Calculated properties

We ran r2SCAN+rVV10 with HSE06 band edges on Fe on the Al site (Fe(Al)) in orthorhombic AlSr3P3 [Cmce] and found that its (2+/+) defect level above the top of the valence band is 0.00 eV, its (2+/+) defect level below the bottom of the conduction band is 1.79 eV, its (+/0) defect level above the top of the valence band is 0.36 eV, its (+/0) defect level below the bottom of the conduction band is 1.44 eV, its (0/-) defect level above the top of the valence band is 1.42 eV and its (0/-) defect level below the bottom of the conduction band is 0.38 eV.